{"formula": "AlN4Y3", "sg": "Cmmm", "case": "ordered, space group Imma", "xc": "WC", "remark": "doubtful: it includes the strain energy of another functional's geometry", "total energy with respect to the Cmmm-ordered phase [meV per atom]": 0.001}
{"formula": "HfO8Ti3", "sg": "Immm", "xc": "GFN1-xTB (tight binding)", "total energy with respect to the Cmmm-ordered phase [meV per atom]": -0.834}
{"formula": "TaW", "sg": "I4_1/amd", "xc": "PBEsol", "remark": "doubtful: it includes the strain energy of another functional's geometry", "total energy with respect to the Cmmm-ordered phase [meV per atom]": 0.829}
{"formula": "HfTa", "sg": "I4_1/amd", "xc": "revPBE", "remark": "doubtful: it includes the strain energy of another functional's geometry", "total energy with respect to the Cmmm-ordered phase [meV per atom]": 0.352}